Simulation summary

Q: What does HSE06 ΔSCF on r2SCAN+rVV10 geometries give for a C atom (in a molecule with no bond to the surface; bonded to 3 C) of intact adsorbed benzaldehyde on amorphous SiO2 with a surface OH density of 4.1 nm⁻² (adsorbate coverage of 0.69 per nm²) (remark: not checked against measurements; one small patch, and a learned potential made the glass; the surface is metastable, as it has a lower form; at best metastable, as a reacted form is lower)?
A: The core-level C 1s binding-energy shift (relative to C bonded to 3 C in gaseous benzaldehyde) is -0.08 eV.

Task: estimate the HSE06 result for a vacancy of Si next to interstitial H in Si2N2O (space group Cmc21) (charge -2, spin 1/2, about C1 symmetry, nucleus: Si with 1 O at 1.63 Å and 3 N at 1.70 to 1.75 Å, 1.7 Å from the atom with the most spin) (remark: the isotropic part lacks core polarization).
Answer: ²⁹Si isotropic hyperfine coupling constant 23.2 MHz and axial component b of the ²⁹Si hyperfine tensor (A∥ = a + 2b) -2.55 MHz

Task: estimate the r2SCAN+rVV10 result for one Fe atom on a substrate-free 1H-MoS2 single layer with an isolated S vacancy in the upper atomic plane of S (as adsorbed, incident from above, supercell with 80 atoms in the sheet).
Answer: absolute HOMO level on the vacuum scale, atom side -5.03 eV and LUMO energy relative to the vacuum level on the atom's side -4.64 eV

Q: What does PBE0-D3(BJ) give for the gas-phase reaction Si2H6 + NH3 → SiH3(NH2) + SiH4 (remark: not checked against measurements)?
A: The reaction enthalpy ΔHr at T = 298 K is -30.1 kJ mol⁻¹ and the reaction entropy at a temperature of 298 K and a pressure of 1 bar is 3 J/(mol K).